First-principles data

Formula  Symmetry  System  Theory  Remark  Result  experiment
ordered ZnSe0.25S0.5Te0.25  #82  -  SevenNet-l3i5 (machine-learned potential)  -  atomic volume 23.2 Å^3/atom  -
BaGe2MgPt  #119  -  r²SCAN+SOC  -  mean density of states in a window of roughly ±0.2 eV centred on E_F 0.389 states/eV per atom  -
CoV  Pm-3m  (110) surface, 8.1 Å film  optB88-vdW  -  WF 4.37 eV  -
CdCs2F6Ni  #225  neutral F-site vacancy (V_F), periodic cell with 30 atoms  PBEsol+DMFT  not the ground state  largest paramagnetic-state d-shell local moment at long times 1.942 Bohr magnetons; largest unscreened (instantaneous) d-shell local moment 1.958 Bohr magnetons  -
K2Cu3Se4O12  P-1  Cl substituting for O (site 5 of 6), 1 in 24  HSE06  -  calculated largest E_g near the Fermi energy 1.351 eV; calculated HOMO-LUMO energy gap ΔE_HL 0.516 eV; total spin magnetic moment of the cell 5 Bohr magnetons; highest spin magnetic moment among all atomic sites 0.787 Bohr magnetons  -
AlLaO3  #11  -  HSE06  -  cell length a 5.630 Å; lattice parameter b 3.906 Å; c-axis lattice parameter 6.803 Å; crystal density 5.067 g/cm³; ⟨d_NN⟩ 1.903 Å; average bond length from La to its 7 closest atoms 2.501 Å  AlLaO3 (rhombohedral perovskite, R-3c): density = 6.51 g/cm³
LaCu3Ge2  P63/mmc  Ga substituting for Ge, 1 in 12  PET-OMat-S (machine-learned potential)  -  substitutional energy 0.09 eV  -
Cu3VSe2Te2  Cmm2  neutral Cu-on-Te antisite, 32-atom cell, from the pure elements  r²SCAN+rVV10  doubtful: it includes the strain energy of another functional's geometry  E_f 3.61 eV  -
Al4Au2SiY  #129  substitutional Pt on the Au site (Pt_Au) (5-fold site), 1/8 substitution  r²SCAN  -  cell length a 5.933 Å; c-axis lattice parameter 8.344 Å; average nearest-neighbor distance at the 5-coordinate dopant site 2.464 Å; atomic volume change ΔΩ/Ω_0 -0.345 %  -
ordered Sc0.5Ga0.125Al0.375N  #8  neutral H interstitial (H_i), 32-atom supercell, elemental reference states  PET-OMat-S (machine-learned potential)  -  E_f 1.01 eV  -
ordered Mn2Ga0.5Al0.5  -  slab model of the (100) surface, t_film ≈ 8 Å, surface ∥ parent {110}_tet, Si replacing the outermost Al  PBEsol  doubtful  ⟨d_NN⟩ 2.357 Å; thickness t measured between outermost atomic centres 6.352 Å; distance from a substituted site to the nearest host atom in the film 2.426 Å  -
Hf2In3Mg  #123  -  LAK  -  mean density of states in a window of roughly ±0.4 eV centred on E_F 0.444 states/eV per atom  -
L21 Co2FeGe  -  -  MACE-MPA-0 (machine-learned potential)  -  atomic volume 11.8 Å^3/atom  -
MnCo3Se4  P-43m  neutral Mn vacancy, 32-atom cell, from the pure elements  PET-OMat-S (machine-learned potential)  -  E_f 1.50 eV  -
Al4FeGa2Y2  #139  -  PBEsol  -  E_f -0.48 eV atom⁻¹  -
IrZn8  -  slab model of the (100) surface, ~8 Å slab cut parallel to {110} of the cubic parent structure, with Cd occupying the outermost Zn sites  r²SCAN  doubtful  mean density of states in a window of roughly ±0.2 eV centred on E_F 0.326 states/eV per atom  -
Ni2VZn  #123  -  PBEsol  -  θ_D from the mean sound velocity 472.1 K  -
PPdSc(10-10) surface  #189  22.6 Å thick  r²SCAN+SOC  -  WF 2.89 eV  -
Pt2Sn3  #194  substitutional Sc on the Pt site (Sc_Pt), 8.33% Sc doping  optB88-vdW  -  mean density of states in a window of roughly ±0.4 eV centred on E_F 0.425 states/eV per atom  -
Cu2GeHgS3Te  #8  substitutional Sb on the Te site (Sb_Te), 1/4 substitution  r²SCAN  -  total spin magnetic moment of the cell 0.903 Bohr magnetons; highest spin magnetic moment among all atomic sites 0.153 Bohr magnetons  -
Ag6Mg5Y(001) surface  #10  14.2 Å thick  HSE06  doubtful: it includes the strain energy of another functional's geometry  γ_surf 0.86 J/m^2  -
CaMnCl4  P2/m  sheet, 1 layer  LDA  -  ionisation energy 6.83 eV  -
AlSr  -  slab model of the (11-20) surface, thickness ≈ 9 Å, In substituted for the outermost Al  HSE06  -  calculated band gap 0.00 eV  -
Cd2PbSTe2(11-20) surface  #156  4.7 Å thick  TASK  -  calculated band gap 3.17 eV  -